Task: estimate the SevenNet-l3i5 (machine-learned potential) result for ordered CsI0.5Br0.5 (space group Fm-3m, #225).
Answer: min. optical phonon freq. at Γ (imag. as negative) 37.57 cm⁻¹

Q: What does SevenNet-0 (machine-learned potential) give for Zr3Tl (space group Pm-3n)?
A: The min. optical phonon freq. at Γ (imag. as negative) is 31.36 cm⁻¹.

Task: estimate the MACE-MPA-0 (machine-learned potential) result for In3Ga2Sb5 (space group R3m).
Answer: min. optical phonon freq. at Γ (imag. as negative) 26.84 cm⁻¹

Q: What does GFN1-xTB (tight binding) give for ordered Sn0.125Si0.875 (space group Amm2, #38) ((001) biaxial strain, ε = +1%)?
A: The min. optical phonon freq. at Γ (imag. as negative) is 47.75 cm⁻¹.

Task: estimate the MACE-MPA-0 (machine-learned potential) result for Ba3TaSn2O9 (space group P4/mmm, #123).
Answer: min. optical phonon freq. at Γ (imag. as negative) -38.22 cm⁻¹

Task: estimate the PET-OMat-S (machine-learned potential) result for 4H-Ge ((0001) biaxial strain, ε = -1.2%).
Answer: min. optical phonon freq. at Γ (imag. as negative) 47.63 cm⁻¹

Task: estimate the PBE+D3(BJ) result for ordered GaTe0.25Se0.5S0.25 (space group P3m1, #156) ((0001) biaxial strain, ε = -3.6%).
Answer: min. optical phonon freq. at Γ (imag. as negative) 19.12 cm⁻¹

Task: estimate the PET-MAD-S 1.6 (machine-learned potential) result for ordered Sn0.25Si0.25Ge0.5 (space group P-4m2, #115) ([001] axis strained uniaxially by +3.6%).
Answer: min. optical phonon freq. at Γ (imag. as negative) 49.15 cm⁻¹

Task: estimate the PBEsol result for ordered Mg0.5Cd0.5Te (space group P3m1, #156) (biaxially strained by +1.5% in the (0001) plane, cell otherwise fixed).
Answer: min. optical phonon freq. at Γ (imag. as negative) 32.31 cm⁻¹

Q: What does PBEsol give for YScN2 (space group P4/mmm, #123) ([110] axis strained uniaxially by -1%)?
A: The min. optical phonon freq. at Γ (imag. as negative) is -150.7 cm⁻¹.

Q: What does PET-OMat-S (machine-learned potential) give for Zr3P2S3 (space group P-62m)?
A: The min. optical phonon freq. at Γ (imag. as negative) is 36.27 cm⁻¹.

Task: estimate the LDA result for In3As2Sb (space group I-4m2, #119).
Answer: min. optical phonon freq. at Γ (imag. as negative) 41.27 cm⁻¹